* Cu$_{2}$Li$_{3}$Zr$_{3}$ (space group P$\bar{6}$2m): HSE V/N 19 Å3/atom
* ZrTaNiSi3 (space group Amm2): GGA-PBEsol V/N 15 Å3/atom
* Zr$_{2}$HfSc (space group P4/mmm): HSE V/N 23 Å3/atom
* AlPtV (space group F$\bar{4}$3m): HSE V/N 17 Å3/atom